PBEsol on HSE06 geometries run on rutile germanium dioxide, technetium replacing germanium, charge -1, spin 1, about D2h symmetry, nucleus: Ge with 6 O at 1.84 to 1.92 Å, 3.46 Å from the atom with the most spin, mean of 4 alike finished: germanium-73 quadrupole coupling constant (QCC) = 22.1 MHz, Voronoi spin population of the atom = 0.005 electrons